- NaTlO [P63mc], +1% biaxial strain in the (0001) plane: DFT-r2SCAN hole mass (harmonic mean over directions) 1.748 m_e, energy relative to the unstrained cell 1.056 meV/atom, mean in-plane stress, positive in tension 0.853 GPa
- Na3Li3Sb2 [P3m1]: revPBE hole mass (harmonic mean over directions) 0.345 m_e
- ZrOS [F-43m]: DFT-PBE hole mass (harmonic mean over directions) 0.563 m_e
- ZnGa2S2Se2 [Cmm2]: DFT (LDA) hole mass (harmonic mean over directions) 0.539 m_e, shear modulus (Hill average) 32.53 GPa, Young's modulus (Hill average) 82.07 GPa, Poisson's ratio (Hill average) 0.261, longitudinal speed of sound in a polycrystal 4.583 km/s
- PbGeSi4N8 [Pm]: DFT-PBE hole mass (harmonic mean over directions) 1.576 m_e
- InAl2Sb3 [P3m1]: DFT-PBE hole mass (harmonic mean over directions) 0.088 m_e
- HfSiC2 [R3m]: LDA (VWN) (remark: doubtful) hole mass (harmonic mean over directions) 1.175 m_e
- W2Mo2S3Se5 [P3m1], (0001) in-plane biaxial strain of -3%: GFN1-xTB (tight binding) hole mass (harmonic mean over directions) 1.224 m_e, energy relative to the unstrained cell 20.74 meV/atom, mean in-plane stress, positive in tension -6.288 GPa
- wurtzite AlSb [P63mc], -0.5% biaxial strain in the (11-20) plane: AM05 hole mass (harmonic mean over directions) 0.222 m_e, energy relative to the unstrained cell 0.508 meV/atom, mean in-plane stress, positive in tension -0.555 GPa [experiment: unstrained AlSb (F-43m): hole mass = 0.4 m_e]
- YTaO4 [Cmmm]: SCAN hole mass (harmonic mean over directions) 2.292 m_e
- SnSi4Ge5 [Cm], +0.8% uniaxial strain along [001]: DFT-PBEsol (remark: doubtful: the gap is so narrow that the bands may be inverted) hole mass (harmonic mean over directions) 0.111 m_e
- SrPbTi2O6 [P4/mmm], -2% biaxial strain in the (001) plane: r²SCAN+rVV10 hole mass (harmonic mean over directions) 0.773 m_e, energy relative to the unstrained cell 13.04 meV/atom, mean in-plane stress, positive in tension -8.770 GPa
- Mg2CdZn2O5 [R3m], ε_[0001] = -3%, uniaxial: DFT-PBEsol hole mass (harmonic mean over directions) 0.694 m_e, energy relative to the unstrained cell 6.167 meV/atom, uniaxial stress, positive in tension -4.918 GPa
- HfTiSi2N4O2 [P1]: LDA+U hole mass (harmonic mean over directions) 1.373 m_e
- Al2BN3 [P3m1]: DFT-PBEsol hole mass (harmonic mean over directions) 0.830 m_e
- LaGeAlTiO6 [F-43m]: DFT-PBEsol (remark: doubtful) hole mass (harmonic mean over directions) 1.202 m_e